Simulation summary

PET-OMAD-S (machine-learned potential) gives OsSi [Pm-3m] a formation enthalpy of -0.4 eV per atom. When OsSi (P213) is measured, the formation enthalpy is -65.2 kJ/mol (298 K).

PET-OMat-S (machine-learned potential) gives SnAuNi2 [P4/mmm, #123] a formation enthalpy of -0.1 eV per atom.